First-principles data

tetragonal Ba2LaPd4Sn3 [P-4m2] by r²SCAN+SOC → density of states within about 0.4 eV of the Fermi level 0.586 states/eV per atom